{"formula": "a-In–Ga–Zn–O with cation ratio In:Ga:Zn = 2:1:3", "case": "Zn atom (bonded to 4 O; to 5 O without the defect; 2.28 Å from the defect) at an O vacancy (charge +2; the missing O was bonded to 2 In and 1 Zn; nearest metals Zn at 2.3 Å, In at 2.3 Å, In at 2.8 Å, In at 3.1 Å and In at 3.2 Å)", "xc": "LAK on r2SCAN geometries", "remark": "such values missed their lab check; a learned potential made the glass", "zinc-67 quadrupolar coupling C_Q [MHz]": 32.8}
{"formula": "amorphous indium zinc oxide with an atomic In:Zn ratio of 5:1", "case": "In atom (neighbours O at 2.15, 2.16, 2.18, 2.23 and 2.45 Å; H at 1.82 Å; nearest metal Zn at 3.06 Å; 1.82 Å from the defect) at an O vacancy holding one H (charge -1; as H on metal; the missing O was bonded to 3 In; nearest metals In at 1.7 Å, In at 1.9 Å, In at 2.3 Å, Zn at 3.0 Å and In at 3.8 Å)", "xc": "LAK on r2SCAN geometries", "remark": "such values missed their lab check, which had only other elements; a learned potential made the glass; it may ionize in a larger cell; metals trap two of the electrons, and in HSE06 such forms are almost never as stable as charge +1", "indium-115 quadrupolar coupling C_Q [MHz]": 170, "η_Q": 0.61}
{"formula": "an extra Ir atom in borophosphosilicate glass with three B and two P to 14 Si", "case": "charge +3, Fermi level at mid-gap, mean over cells' lowest sites", "xc": "r2SCAN+rVV10 on r2SCAN geometries", "remark": "not checked against measurements; the glass is a bond-switching model", "solution energy referenced to bulk Ir [eV]": 10.20, "E_sol (ref. free Ir atom) [eV]": 2.62}
{"formula": "ligand-exchange pathway from TiH2Br2 + AlH3 to TiH3Br + AlH2Br in the gas phase", "xc": "ωB97X-D3(BJ)", "r_Ti–H (new bond in product 1) [Å]": 1.68, "Ti–H Mayer bond order in the first product (new bond)": 0.97, "Hirshfeld partial charge on the Ti atom of the first product [e]": 0.49, "r(Al–Br) for the bond formed in the second product [Å]": 2.25, "MBO(Al–Br) for the new bond in the second product": 1.18, "Hirshfeld charge on Al in the second product [e]": 0.49}
{"formula": "β-Si3N4(0001) (6.0 NH2/nm², 6.0 NH/nm²) after adding 2.7 HCl/nm²", "case": "one impact of a neutral 25 eV Ar atom, incident along the normal, aimed at a point 0.1 Å from the highest Si atom, on a line that passes 1.66 Å from H 4.3 Å above the top and 1.73 Å from N 3.3 Å above the top, slab at 0 K, at the moment of the greatest force on the projectile", "xc": "r2SCAN molecular dynamics", "remark": "one trajectory, not a mean", "force on the incident particle [eV/Å]": 15.9, "distance r from the incident particle to the nearest H atom [Å]": 1.78, "height of the topmost host atom minus that of the projectile [Å]": -1.56}
{"formula": "cubic indium(III) oxide", "case": "gallium-aluminum pair (Ga_In–Al_In), charge +1, spin 1/2, on the In site with 6 O at a mean 2.18 Å and the In site with 6 O at a mean 2.19 Å, about C1 symmetry, nucleus: Al with 6 O at 1.91 to 2.05 Å, part of the defect, 1.96 Å from the atom with the most spin", "xc": "DD-PBE0 on HSE06 geometries", "remark": "the isotropic part lacks core polarization", "isotropic ²⁷Al HFCC [MHz]": -21.6, "²⁷Al anisotropic hyperfine constant b (A∥ = a + 2b) [MHz]": 1.02}
{"formula": "isolated W adatom on Al(111) with 25% Zr in the top layer", "xc": "PBEsol", "remark": "the same calculation in r2SCAN+rVV10 missed its lab check on metal adatoms; the adatom is metastable, as it's lower once it enters or rearranges the surface; functionals disagree on its spin; the added element's arrangement is assumed", "adatom binding energy relative to the free atom (negative = bound) [eV]": -4.365}
{"formula": "thermal ALD of CoSi2 on Si-terminated CoSi2(111) from Co(CH2CHCH2)(CO)3, then SiH4, then H2", "case": "doses: 10 Pa for 2 s then 100 Pa for 10 s then 100 Pa for 10 s, with 5 s purges", "xc": "a mean-field microkinetic model on rev-vdW-DF2 (worse than guessing on published processes)", "remark": "this model missed its lab check; growth from the precursor alone may be false; the model has no sink for the precursor's carbon, so any that stays limits growth; unlimited, CVD-like growth from an endless supply of gas, with solid C favoured", "net areal density of Co atoms added per cycle at 300 °C [atoms/nm²]": 4.5, "net areal density of Si atoms added per cycle at 300 °C [atoms/nm²]": 8.8}